formula, space group, case, method, remark, result
Co4GeSi3V2, Amm2, -, PBEsol, "doubtful: the cells may be in different spin or electronic states, so their differences needn't come from the stated change", max. atomic spin moment ms 0.876 μ_B; excess enthalpy over a mechanical mixture of I4/mmm Co2VSi2 and I4/mmm Co2VGe2 0.905 meV per atom
In5TiZr4, P4/mmm, "(110) facet, 8.7-Å-thick slab", PBEsol, -, work function Φ 3.96 eV